PtCoGeSi (Pmn21) by GGA-PBEsol -> volume 13.8 Å³ per atom